PET-MAD-S 1.6 (machine-learned potential) gives KBaF3 (space group Pm-3m, cubic) a formation energy from the elements of -3.2 eV atom⁻¹. DFT (PBEsol) predicts that MnCoTi2O6 (space group R3) (remark: not the ground state) has a formation energy from the elements of -2.3 eV atom⁻¹. DFT (PBEsol) predicts that MgCu3O4 (space group Pm, monoclinic) has a formation energy from the elements of -1.0 eV atom⁻¹. PBE+D3 gives muriate of potash a formation energy from the elements of -2.2 eV atom⁻¹. In the lab, it shows a formation enthalpy of -436.5 kJ/mol, or -2.262 eV/atom (298 K). MACE-MPA-0 (machine-learned potential) predicts that YAs3O8 (space group Cm, monoclinic) has a formation energy from the elements of -1.7 eV atom⁻¹. PW91 predicts that Cu2InAlO4 (space group P-3m1, trigonal) has a formation energy from the elements of -1.5 eV atom⁻¹. PET-OMat-S (machine-learned potential) gives Nb2MoRu9 (space group P4/mmm, tetragonal) a formation energy from the elements of -0.1 eV atom⁻¹. r2SCAN meta-GGA gives Mg5Zn3S4Se4 (space group Cm) a formation energy from the elements of -1.3 eV atom⁻¹. PET-OMat-S (machine-learned potential) gives Fe5Co4Pd (space group P4/m) a formation energy from the elements of 0.0 eV atom⁻¹. DFT (PBE) gives K2HfMoO6 (space group P4/mmm) a formation energy from the elements of -2.5 eV atom⁻¹. PET-OMAD-S+D3(BJ) (machine-learned potential) gives selenium disulphide (space group C2, monoclinic) (ordered C2 structure with 33% unlike-atom pairs) (remark: doubtful: it relaxed to a cell whose proportions differ from the given one's by over 8%) a formation energy from the elements of -0.1 eV atom⁻¹. r2SCAN meta-GGA gives Au3In2Sn (space group C2/m, monoclinic) (remark: doubtful: it includes the strain energy of another functional's geometry) a formation energy from the elements of -0.1 eV atom⁻¹. DFT (PBEsol) gives NiAs-type platinum monobismuthide a formation energy from the elements of -0.3 eV atom⁻¹. DFT (PBEsol) predicts that iron palladium (space group Pm-3m, cubic) (remark: not the ground state) has a formation energy from the elements of 0.1 eV atom⁻¹. SevenNet-l3i5 (machine-learned potential) gives Zr7As4O8 (space group P-1, triclinic) (remark: doubtful: it relaxed to a cell whose proportions differ from the given one's by over 8%) a formation energy from the elements of -2.2 eV atom⁻¹. vdW-DF-cx gives HfVAlC (space group P3m1, trigonal) (ordered P3m1 structure with 50% unlike-atom pairs) (remark: doubtful: it includes the strain energy of another functional's geometry) a formation energy from the elements of -0.6 eV atom⁻¹. r2SCAN meta-GGA gives aluminum orthotantalate (space group P-4m2, tetragonal) (remark: doubtful: it includes the strain energy of another functional's geometry) a formation energy from the elements of -3.0 eV atom⁻¹. PET-MAD-S 1.6+D3(BJ) (machine-learned potential) gives Ca2Zn2S3Se (space group P3m1, trigonal) a formation energy from the elements of -1.5 eV atom⁻¹. MACE-MPA-0 (machine-learned potential) gives BaPbHf2O6 (space group Amm2, orthorhombic) a formation energy from the elements of -3.1 eV atom⁻¹. PET-OMat-S (machine-learned potential) predicts that SnGe2Si3N8 (space group C2/m) has a formation energy from the elements of -0.3 eV atom⁻¹. DFT-LDA gives TiSi7C8 (space group P3m1, trigonal) a formation energy from the elements of -0.2 eV atom⁻¹. PET-OMat-S (machine-learned potential) gives YGa3 (space group Pm-3m, cubic) a formation energy from the elements of -0.5 eV atom⁻¹. r2SCAN meta-GGA gives TaCu (space group P4/nmm, tetragonal) a formation energy from the elements of 0.2 eV atom⁻¹. DFT (PBEsol) predicts that rock-salt lanthanum monoselenide (space group Fm-3m, cubic) has a formation energy from the elements of -2.0 eV atom⁻¹. When it is measured, the formation enthalpy is -398.5 kJ/mol (298.15 K, derived from measured atomisation enthalpy, Knudsen effusion mass spectrometry).